{"compound": "TiSn3S3Se5", "space_group": "Pm, No. 6", "system": "two-dimensional crystal, 2 layers thick", "method": "r2SCAN-L", "calculated band gap [eV]": 0.4}
{"compound": "Mg2Y2Rh4SnSi3", "space_group": "Cm", "method": "HSE06", "calculated band gap [eV]": 0.0}